Calculated properties

DFT-r2SCAN predicts that InTa$_{4}$ (space group No. 12) has a calculated band-gap energy of 0.00 eV.
DFT-r2SCAN predicts that Pt$_{2}$KF$_{11}$ (space group No. 72) has a magnetic Curie temperature of 5.9 K, a T$_{MF}$ of 10 K, a paramagnetic Curie temperature θ$_{p}$ of 10 K, a bandwidth of the spin-wave dispersion of 13 meV, a spin-wave stiffness constant D of 15 meV Å² and an exchange stiffness constant of 0.05 pJ/m.
DFT-r2SCAN gives La2Ir5Ga2 (space group R-3m) a plasma energy ħω_p of 2.42 eV, a root mean square (RMS) electron velocity on the Fermi surface of 2.68 ×10⁵ m/s, a ρ$_{0λ}$ product of 25.7 ×10⁻¹⁶ Ω m², a smallest principal plasma frequency of 2.27 eV, a Drude plasma energy (maximum over directions) of 2.69 eV and a figure of merit ρλ along the optimal transport axis of 21.9 ×10⁻¹⁶ Ω m².
r2SCAN+U gives V6F13 (space group P-1) an electron mass parallel to the b-axis of 11 m_e.
DFT-r2SCAN gives MgCuF$_{6}$ (space group No. 149) a m$_{e}$* of 7.20 m_e.
r2SCAN+U+rVV10 gives PdCu$_{2}$AgCl$_{6}$ (space group No. 2) a 3p-projected electron count per Cl site in the occupied bands of 5.5 and a centre of gravity of the occupied Cl 3p states with respect to the Fermi energy of -3.71 eV.
DFT-r2SCAN gives Zn$_{3}$La$_{3}$Ge (space group No. 44) a La 5d contribution to N(E$_{F}$) in states per eV per La atom of 1.23, a La 4f contribution to N(E$_{F}$) in states per eV per La atom of 0.096, a Zn 3d contribution to N(E$_{F}$) in states per eV per Zn atom of 0.013, a Ge 4s contribution to N(E$_{F}$) in states per eV per Ge atom of 0.019 and a Ge 4p contribution to N(E$_{F}$) in states per eV per Ge atom of 0.21.
DFT-r2SCAN gives Cd$_{2}$Li$_{2}$O$_{3}$ (space group No. 12) a m*$_{DOS}$ (electrons) of 0.33 m_e, a CB effective density of states at room temperature of 4.7e+18 cm⁻³, a hole eff. mass of 0.86 m_e, an effective hole mass for density of states calculations of 2.1 m_e, an effective DOS N$_{v}$ (T = 300 K) of 7.5e+19 cm⁻³ and a VB1–VB2 splitting of 0.56 eV.